DFT results

* 4H-SiC, substitutional Sc on the C site, 4H phase, 1×10²⁰ cm⁻³ of off-center Sc_C(h) in the +1 charge state, akin to a vacancy-interstitial complex, without electron-phonon scattering: PBEsol (partly with r²SCAN force constants) + T-matrix and Boltzmann transport (remark: the same calculation in r2SCAN missed its lab check on dopants that give free carriers; the defect's scattering is probably a little low; from a small supercell, whose images affect the defect strongly) in-plane (⊥ c) lattice thermal conductivity at 300 K 168 W/m-K, lattice thermal conductivity along the c axis at 300 K 155 W/m-K
* amorphous SiO2 surface with an OH density of 4.1 nm⁻², Mo(C6H6)2 adsorbed on a full inhibitor layer of bis(dimethylamino)dimethylsilane (bound by SiMe2(NMe2)2 + H* → SiC4H12N* + C2H7N; 2.1 per nm²), supercell area of 1.45 nm²: r²SCAN+rVV10 (remark: not checked against measurements; a structure isn't fully relaxed; one patch of a glass that a learned potential made; the slab has a lower form) molecular adsorption energy, E(surface + molecule) − E(surface) − E(molecule) -0.72 eV